H interstitial at the SiO$_2$/Si$_{0.5}$Ge$_{0.5}$(001) interface (Si$_{0.5}$Ge$_{0.5}$ strained to Si), site in a-SiO$_2$ at 1.8 Å from interface no. 1, coordinated by 1 Si in the +1 state and by 1 Si in the -1 state | HSE06 (remark: one site in one model; one charge is only metastable; this method missed its lab check) | trap level (+1/0) below E$_C$ of a-SiO$_2$: 3.60 eV
wurtzite GaN (space group P6$_3$mc), defect pair of Ga-site In and Ga-site Mn (In$_{Ga}$–Mn$_{Ga}$), charge -1, spin 5/2, about Cs symmetry, nucleus: Ga with 4 N at 1.89 to 1.96 Å, 3.24 Å from the atom with the most spin, mean of 2 alike | HSE06 (remark: the isotropic part lacks core polarization) | gallium-69 contact hyperfine constant: 10.1 MHz | dipolar hyperfine coupling T(⁶⁹Ga) (A∥ = A$_{iso}$ + 2T): 0.59 MHz
Si(111), with one H on each top Si atom, band of the twist of CH2 bonded to C and N (3 modes per cell) at the reacting site after the step Si-H* + Hf(NEtMe)4 → Si-Hf(NEtMe)3* + HNEtMe, 1.2 nm² cell | rev-vdW-DF2 (remark: not checked against measurements; the product may have lower forms) | I$_{IR}$ per cell (E ⊥ surface): 1.4 km/mol
monoclinic ZrO$_2$, defect pair of Zr-site La and a missing O atom (La$_{Zr}$–v$_{O}$), charge -2, spin 1/2, on the O site with 3 Zr at a mean 2.09 Å, about C1 symmetry, nucleus: Zr with 6 O at 2.16 to 2.46 Å, with the most spin | DD-PBE0 on HSE06 geometries | site spin magnetisation (Voronoi-cell integration): 0.435 electrons
clean m-HfO$_2$($\bar{1}$11), surface Hf atom (bonded to 5 O, and to Cl of the adsorbate; 0.7 Å below the adsorbate-free surface's top heavy atom) beside the adsorbed product of the step SiCl3* → SiCl2* + Cl* (earlier: Si2Cl6 dissociates at its bond to SiCl3; SiCl3 = trichlorosilyl), areal coverage of 0.76 per square nanometer | PBEsol ΔSCF on r2SCAN+rVV10 geometries (remark: its lab check passed, but had no case like this; its calibration, in a metal, may not carry over; the product may have lower forms; less sure for a transition metal in a compound) | Hf 4f7/2 binding energy (referenced to the vacuum level of the adsorbate-free surface, calibrated to one measured line): 21.10 eV
hydroxylated α-Al2O3(0001), with 15.3 bridging OH per nm², reaction O-H* + (O)2InMe* → (O)3In* + CH4 (later ligand exchange; following O-H* + InMe3 → O-InMe2* + CH4 and then O-H* + O-InMe2* → (O)2InMe* + CH4; the grafted In is bonded to two O and one OH of the surface), 1.37 nm² cell | transition-state theory on RPBE//r2SCAN+rVV10 (remark: r2SCAN+rVV10 missed its lab check on barriers) | log10 of the rate constant of crossing the barrier in s⁻¹ from the start of the path at 100 °C: -15.6 | log10 of the rate constant of crossing the barrier in s⁻¹ from the start of the path at 200 °C: -9.6 | log10 of the rate constant of crossing the barrier in s⁻¹ from the start of the path at 300 °C: -5.8 | log10 of the rate constant of crossing the barrier in s⁻¹ from the start of the path at 400 °C: -3.0
the gas-phase silylation Ni(Me-amd)2 + SiH4 → Ni(Me-amd)(SiH3) + HMe-amd, HMe-amd: N,N'-dimethylacetamidine, Me-amd: N,N'-dimethylacetamidinate | ωB97X-D3(BJ) | internuclear separation of the reacting Ni–N bond in the first reactant: 1.92 angstrom | Mayer bond order of the reacting Ni-N bond in the first reactant: 1.21 | first reactant's Hirshfeld charge on nickel: 0.18 e | length of the reacting H–Si bond in the second reactant: 1.48 angstrom | Mayer's bond order for the reacting hydrogen-silicon bond in the second-listed reactant: 0.96
tetragonal rutile SnO$_2$, Sn-site Pt (Pt$_{Sn}$), spin-polarized, total moment 1 μB at charge state +1 and 0 μB at charge state 0 | r2SCAN (remark: such values missed their lab check) | emission FWHM at 0 K for electron capture in charge state +1: 0.46 eV